Calculated properties

With HSE06-D3(BJ)//r²SCAN+rVV10, we obtain for the reaction Mo(C6H6)2 → Mo(C6H6)* + C6H6 on OH-covered Cu2O(100) (5.6 bridging OH per nm²), a model for native Cu oxide (1.43 nm² cell) (remark: not checked against measurements; a structure isn't fully relaxed; its electronic state is in doubt) a reaction energy including product desorption, relative to the separated reactants of 0.61 eV.